Formula	Space group	Case	Method	Remark	Calculated band-gap energy [eV]	lab value
CuBC4N4	#215	-	rSCAN	-	3.4	-
Cu2ZnPbTe4	#39	-	HSE	-	0.0	-
SmIn2O4Cl	#123	-	GGA-PBEsol	-	0.0	-
HfSiC2	#160	at the lattice parameters of TiSiC2	r²SCAN	-	0.9	-
HfZrB	#10	+1.6% (001) biaxial strain	GGA-PBEsol	-	0.0	-
Hf4IrNi3	#166	-	GGA-PBEsol	-	0.0	-
CuAl3	#194	-	GGA-PBEsol	-	0.0	-
Nb2C	#164	+1.5% (10-10) biaxial strain	HSE	-	0.0	unstrained NbC0.5 (alloy, orthorhombic): band gap 0 eV (a metal, no gap)
Fe3PtPdNi7	Pmmm	-	LDA	-	0.0	-
Mg2AlNbO6	#225	-	HSE	-	3.2	-
C7H5P	#7	under 1.5 GPa	HSE06+D3	-	3.4	-
Cu2HfP2	#164	-1.5% (0001) biaxial strain	GGA-PBEsol	-	0.0	-
Li2O8IBr	#119	-	DD-r2SCANH	-	6.7	-
WO2	#15	-	rMS-RPBEl	-	0.0	-
LiAg2TlSe2	#164	-	HSE	-	0.8	-
Cd2LaPt	#63	-	HSE	-	0.0	-
CoPd4Zn	#123	under 3 GPa	HSE	-	0.0	-
SiS	Cmc21	-	HSE06+D3(BJ)	doubtful: the cells may differ in a second way, such as a distortion that only some of them made, so their differences needn't come from the stated change	0.7	-
CuCd2GaS4	Pmn21	on the lattice of CuCd2GaSe4	GGA-PBEsol	-	0.2	-
Ac2S2Te	#164	-	SOGGA	-	2.2	-
NiSiP2	R3m	-	r²SCAN	-	0.0	-
As4Te5	#11	under 1.5 GPa	B3LYP	-	1.5	-
Co3Pt2	#164	-1.5% (0001) biaxial strain	WC	-	0.0	-
Fe6In2SnPb3	#44	under 6 GPa	PBEsol+DMFT	not the ground state	0.0	-